tetragonal HfO4Si [I4_1/amd, #141], [001] axis strained uniaxially by +1% by HSE06 (remark: doubtful: two programs disagree under PBEsol) => shortest distance from Hf to its first shell of neighbours 2.103 Å